{"formula": "Cu2GaAlSe4", "sg": "I-4", "case": "+1.5% uniaxial strain along [100]", "xc": "PBE", "electron effective mass [electron masses]": 0.08}
{"formula": "WMo3Se5Te3", "sg": "P3m1", "xc": "GLLB-SC", "electron effective mass [electron masses]": 0.70}
{"formula": "CaC2-type barium dioxide", "xc": "PBEsol+D3(BJ)", "electron effective mass [electron masses]": 0.56}
{"formula": "monoclinic GaAl4P4Sb", "sg": "Cm", "case": "under biaxial strain of -3% in the (001) plane", "xc": "PBE", "remark": "doubtful: the gap is so narrow that the bands may be inverted", "electron effective mass [electron masses]": 0.35}